Calculated properties

HSE predicts that orthorhombic O5W3 (Pnma, orthorhombic) has a net moment of 0.00 μB per atom.